Calculated properties

ZnMg₂Ba₃ (110) in P4/mmm, 11.6-Å-thick slab; LDA (remark: doubtful: it includes the strain energy of another functional's geometry); specific surface energy 0.69 J/m^2